DFT results

α-quartz SiO2(0001) with a geminal silanol density of 9.7 nm⁻², C atom (in CF2; bonded to 2 F, and to O and Si of the surface) of reacted CF2 (turned into CHF2O (with OH from the slab, on Si)), coverage 0.70 per nm² by PBEsol ΔSCF on r2SCAN+rVV10 geometries (remark: its lab check passed, but had no case like this; other products may be lower) -> C 1s core-level binding energy (CLBE, from the surface's pre-adsorption vacuum level, aligned to one measured peak) 295.87 eV